When β-germanium nitride is calculated with PBEsol, the directionally averaged hole effective mass (harmonic mean) is 5.570 m_0. We ran PBEsol on barium aluminum tantalate in Fm-3m, cubic and found that its wavenumber of the lowest-lying optical phonon at the Brillouin zone centre (negative if imaginary) is 136.4 cm^-1, its relative permittivity ε_r (electronic contribution, averaged over directions) is 4.712, its orientationally averaged refractive index in the long-wavelength limit is 2.171 and its birefringence Δn (n_e − n_o) is 0.000.